Computed values

initially bare Si(100), with buckled dimers (p(2×2)), after adsorbing 8.5 Br per nm², removal of one surface atom as SiBr2(g), 1.18 nm² cell
functional: rev-vdW-DF2//r2SCAN+rVV10
remark: not checked against measurements; a rebuilt layer, which a real surface needn't reach; an upper bound
removal energy (at the easiest site found, with any ligands taken from the surface): 0.97 eV